[PET-MAD-S 1.6 (machine-learned potential)] rhombohedral Sc₄InN₅ in R3̄m (remark: without LO-TO splitting): highest optical phonon frequency at Γ = 669 cm-1